With BLYP, we obtain for Ni₃Ta₄ (P6/mmm, no. 191) a N(E) within ~0.2 eV of EF of 0.929 states/eV per atom.